Calculated properties

## a-InGaZnO4 (cooling rate 270 K/ps), H atom (of a hydroxyl; nearest O at 1.027 and 1.53 Å; its O has Zn at 2.09 Å (which has 4 O), In at 2.18 Å (5 O), In at 2.23 Å (5 O)) at interstitial H (charge +1; as a hydroxyl; nearest metals In at 2.4 Å, In at 2.6 Å, Zn at 2.8 Å, Zn at 2.8 Å and Ga at 2.8 Å)
r2SCAN results
remark: such values missed their lab check, which had only other elements; a learned potential made the glass
quadrupole coupling C_Q of ²H: 0.142 MHz
field-gradient asymmetry η: 0.09